A freestanding 0.41-nm-thick (110)-oriented thin film of ruthenium monosilicide [Pm-3m] (at 300 K, for charge transport in the [1-10] direction in a slab of 2 atomic planes) was studied in PBEsol on rescaled r²SCAN geometries (remark: not checked against measurements), where its ballistic conductance per width (Fermi level shifted by -0.2 eV) equals 6.28 G₀/nm, its ballistic conductance per width (Fermi level shifted by -0.1 eV) equals 5.63 G₀/nm, its ballistic conductance per width (Fermi level shifted by +0.1 eV) equals 5.47 G₀/nm and its ballistic conductance per width (Fermi level shifted by +0.2 eV) equals 5.53 G₀/nm.